Neutral cadmium on the sulfur site (Cd_S) in černýite (copper cadmium tin sulfide) (32-atom cell, from the pure elements) was studied in LDA (remark: doubtful: it includes the strain energy of another functional's geometry), where its defect formation enthalpy ΔHf equals 2.52 eV.
Within PBE, a neutral zinc vacancy (V_Zn) in hexagonal Cu3Zn (space group P-6m2) (36-atom cell, Zn-rich) (remark: doubtful) is found to have a defect formation enthalpy ΔHf of 0.53 eV.
Within MACE-MPA-0+D3(BJ) (machine-learned potential), a neutral Y-on-Sc antisite in YScAlN3 (space group P3m1) (24-atom cell, from the pure elements) is found to have a defect formation enthalpy ΔHf of 0.95 eV.
Within SevenNet-0 (machine-learned potential), neutral niobium on the vanadium site (Nb_V) in orthorhombic CN3Nb2V2 (space group Imm2) (32-atom cell, from the pure elements) is found to have a defect formation enthalpy ΔHf of 0.51 eV.
Within PBEsol, a neutral oxygen vacancy (V_O) in anti-Ruddlesden-Popper Ca4OSb2 (space group I4/mmm) (35-atom cell, from the pure elements) is found to have a defect formation enthalpy ΔHf of 6.35 eV.
Within PBEsol, neutral selenium on the sulfur site (Se_S) (site 2 of 2) in trigonal S2Se3TeZn6 (space group P3m1) (36-atom cell, from the pure elements) is found to have a defect formation enthalpy ΔHf of 0.19 eV.
The neutral lithium interstitial (Li_i) in trigonal ordered Ga0.75Al0.25N (space group P3m1) (under +3% of biaxial strain in the (0001) plane, 32-atom cell, from the pure elements) was studied in r2SCAN (remark: doubtful: it includes the strain energy of another functional's geometry), where its defect formation enthalpy ΔHf equals 2.72 eV.
Within r2SCAN, a neutral Br vacancy in a sheet of CaBr2 (36-atom cell, Br-rich) is found to have a defect formation enthalpy ΔHf of 4.46 eV.
Within PBE, neutral zirconium on the tantalum site (Zr_Ta) in tetragonal C2TaZr (space group P4/mmm) (32-atom cell, from the pure elements) is found to have a defect formation enthalpy ΔHf of -0.65 eV.
A neutral Si-on-Co antisite in fluorite-type CoSi2 (space group Fm-3m) (24-atom cell, Si-rich) was studied in MACE-MPA-0 (machine-learned potential), where its defect formation enthalpy ΔHf equals 1.46 eV.
A neutral Se vacancy in AlVSe4 (space group I-4) (30-atom cell, from the pure elements) was studied in PBEsol, where its defect formation enthalpy ΔHf equals 2.45 eV.
A neutral Cu-on-Al antisite (site 2 of 4) in CuAl7 (space group C2/m) (32-atom cell, Al-rich) was studied in r2SCAN, where its defect formation enthalpy ΔHf equals 0.06 eV.